Computed values

Q: What does PET-OMat-S (machine-learned potential) give for a neutral vacant platinum site (Va_Pt) in tetragonal NiPt2Fe (P4/mmm, No. 123) (32-atom cell, chemical potentials of the pure elements)?
A: The formation energy is 1.94 eV.

Q: What does DFT (LDA) give for a neutral P-on-Al antisite in Ga2AlP2As (P3m1) (24-atom cell, from the pure elements) (remark: doubtful: it includes the strain energy of another functional's geometry)?
A: The formation energy is 2.58 eV.

Q: What does DFT (PBEsol) give for a neutral Sn vacancy in MgCuSn (F-43m) (24-atom cell, from the pure elements)?
A: The formation energy is 2.38 eV.

Q: What does DFT (LDA) give for neutral interstitial antimony (Sb_i) in monoclinic BiSb3Te6 (Cm, No. 8) (30-atom cell, chemical potentials of the pure elements)?
A: The formation energy is 1.52 eV.

Q: What does LAK give for a neutral vacant oxygen site (Va_O) (site 1 of 4) in monoclinic Sn3GeO8 (P2/m, No. 10) (24-atom cell, chemical potentials of the pure elements) (remark: doubtful: it includes the strain energy of another functional's geometry)?
A: The formation energy is 4.87 eV.

Q: What does SevenNet-0+D3(BJ) (machine-learned potential) give for a neutral vacant silicon site (Va_Si) in monoclinic MgSiO3 (C2/m, No. 12) (30-atom cell, chemical potentials of the pure elements)?
A: The formation energy is 10.93 eV.

Task: estimate the DFT (r2SCAN) result for the neutral hydrogen interstitial (H_i) in hexagonal Os (P63/mmc, No. 194) (36-atom supercell at +1.5% equibiaxial strain parallel to (0001), pure elements as reservoirs) (remark: doubtful: it includes the strain energy of another functional's geometry).
Answer: formation energy 0.82 eV

Task: estimate the DFT (PBE) result for a neutral molybdenum-on-niobium antisite defect (Mo_Nb) in hexagonal MoNbB4 (P6/mmm, No. 191) (24-atom cell, chemical potentials of the pure elements) (remark: doubtful: it includes the strain energy of another functional's geometry).
Answer: formation energy 1.29 eV

Q: What does PBE+D3(BJ) give for a neutral vacant selenium site (Va_Se) (site 1 of 2) in trigonal MoW2S4Se2 (P3m1, No. 156) (36-atom cell, chemical potentials of the pure elements)?
A: The formation energy is 2.80 eV.

Task: estimate the SevenNet-0 (machine-learned potential) result for a neutral vacant zinc site (Va_Zn) (site 1 of 2) in rhombohedral Zn2CdMg2O5 (R3m, No. 160) (30-atom cell, chemical potentials of the pure elements).
Answer: formation energy 5.29 eV

Q: What does DFT (PBEsol) give for a neutral platinum-on-silicon antisite defect (Pt_Si) (next to 4 Hf, 3 Pt and 3 Si) in orthorhombic PtHfSi2 (Pmn21, No. 31) (32-atom cell, chemical potentials of the pure elements)?
A: The formation energy is -0.91 eV.

Task: estimate the PET-MAD-S 1.6 (machine-learned potential) result for a neutral silver-on-copper antisite defect (Ag_Cu) (next to 2 Ag, 4 Al and 6 Pt) in monoclinic Al3Cu3AgPt5 (P2/m, No. 10) (24-atom cell, chemical potentials of the pure elements).
Answer: formation energy 0.63 eV

Q: What does DFT (r2SCAN) give for a neutral phosphorus-on-arsenic antisite defect (P_As) (next to 1 Al and 3 In) in trigonal Ga2AlIn3P3As3 (P31m, No. 157) (36-atom cell, chemical potentials of the pure elements) (remark: doubtful: it includes the strain energy of another functional's geometry)?
A: The formation energy is -0.10 eV.

Q: What does DFT (LDA) give for a neutral chromium-on-titanium antisite defect (Cr_Ti) (site 1 of 2) in monoclinic CrVTi4C4 (C2/m, No. 12) (30-atom cell, chemical potentials of the pure elements)?
A: The formation energy is 1.07 eV.

Q: What does DFT (PBEsol) give for a neutral vacant arsenic site (Va_As) (site 2 of 2) in monoclinic In5PAs2Sb2 (Cm, No. 8) (30-atom cell, chemical potentials of the pure elements)?
A: The formation energy is 2.09 eV.

Q: What does DFT (LDA) give for a neutral sulfur-on-niobium antisite defect (S_Nb) in hexagonal MoNbS4 (P-6m2, No. 187) (24-atom supercell at +3% equibiaxial strain parallel to (0001), pure elements as reservoirs) (remark: doubtful: it includes the strain energy of another functional's geometry)?
A: The formation energy is 4.24 eV.

Q: What does PET-OMat-S (machine-learned potential) give for a neutral zirconium-on-platinum antisite defect (Zr_Pt) in orthorhombic PtZrSi2 (Pmma, No. 51) (32-atom cell, chemical potentials of the pure elements)?
A: The formation energy is 0.72 eV.

Q: What does PET-OMAD-S (machine-learned potential) give for a neutral Sn vacancy (site 1 of 2) in Ni3AgCu2Sn2 (Cmmm) (32-atom cell, from the pure elements)?
A: The formation energy is 2.00 eV.

Task: estimate the PET-OMAD-S (machine-learned potential) result for a neutral vacant carbon site (Va_C) (next to 5 Ta and 1 V) in tetragonal VTa2C3 (I4/mmm, No. 139) (30-atom cell, chemical potentials of the pure elements).
Answer: formation energy 0.42 eV

Q: What does r2SCAN+D3(BJ) give for a neutral vacant gallium site (Va_Ga) (site 2 of 3) in monoclinic AlGa3N4 (Cm, No. 8) (32-atom cell, chemical potentials of the pure elements) (remark: doubtful: it includes the strain energy of another functional's geometry)?
A: The formation energy is 7.39 eV.

Q: What does PET-OMat-S (machine-learned potential) give for a neutral copper-on-aluminum antisite defect (Cu_Al) (next to 3 Al, 3 Cu, 1 Ir and 4 Mo) in trigonal Al3CuIrMo3 (P3m1, No. 156) (32-atom cell, chemical potentials of the pure elements)?
A: The formation energy is 0.91 eV.

Task: estimate the PET-OMat-S (machine-learned potential) result for a neutral La vacancy in hexagonal La2O3 (P-3m1) (under +1.5% of biaxial strain in the (0001) plane, 30-atom cell, La-rich).
Answer: formation energy 11.84 eV

Task: estimate the PET-OMAD-S (machine-learned potential) result for a neutral silicon-on-magnesium antisite defect (Si_Mg) (next to 8 Li, 2 Mg and 4 Si) in cubic MgLi2Si (P-43m, No. 215) (32-atom cell, chemical potentials of the pure elements).
Answer: formation energy 1.37 eV

Q: What does BLYP give for neutral interstitial germanium (Ge_i) in trigonal SnGe6Si (P3m1, No. 156) (32-atom cell, chemical potentials of the pure elements) (remark: doubtful: it includes the strain energy of another functional's geometry)?
A: The formation energy is 3.37 eV.